At the PET-MAD-S 1.6+D3(BJ) (machine-learned potential) level, In5P3As2 in R3m shows an E_form of -0.36 eV atom⁻¹.